Computed values

DFT (r2SCAN) predicts that Ba2AlIn3Se4Te4 [Pm] has an electron effective mass of 0.42 m0.
DFT (PBEsol) gives SrMg5N2Sb2 [I4/mmm] (remark: doubtful: the gap is so narrow that the bands may be inverted) an electron effective mass of 0.06 m0.
LAK predicts that ordered K0.5Rb0.5MgBi [P4mm, no. 99] has an electron effective mass of 0.06 m0.
AM05 predicts that ordered KLiSe0.5Te0.5 [P4mm, no. 99] has an electron effective mass of 0.27 m0.
DFT (LDA) predicts that Mg2Pb2SeTe3 [P-4m2] (remark: doubtful) has an electron effective mass of 0.62 m0.
hybrid DFT (HSE06) gives Sn2Pb3MgS6 [P3m1, no. 156] an electron effective mass of 0.26 m0.
DFT (PBEsol) predicts that BiScBa2O6 [Fm-3m, no. 225] has an electron effective mass of 0.53 m0.
DFT (r2SCAN) gives ordered Mg0.4Hg0.4Zn0.2S [R3m, no. 160] an electron effective mass of 0.16 m0.
DFT (LDA) predicts that SnMgF6 [Fm-3m, no. 225] has an electron effective mass of 0.61 m0.
DFT (PBEsol) gives In3Ba3Ge2SbO14 [P321, no. 150] an electron effective mass of 0.35 m0.
BEEF-vdW predicts that ScHfTaO6 [P42nm] (remark: doubtful) has an electron effective mass of 1.58 m0.
BEEF-vdW predicts that ScLiK2I6 [I4/m, no. 87] (remark: doubtful) has an electron effective mass of 2.50 m0.
TASK gives ordered Mg0.5Cd0.5Se0.5Te0.25S0.25 [P1, no. 1] an electron effective mass of 0.26 m0.
DFT (r2SCAN) predicts that ZnCaFr2I6 [P-3m1, no. 164] (remark: doubtful) has an electron effective mass of 0.56 m0.
DFT (r2SCAN) predicts that Zn4SnTe5 [Imm2, no. 44] has an electron effective mass of 0.71 m0.
TASK gives Li9NTe3 [Pm-3m] an electron effective mass of 0.32 m0.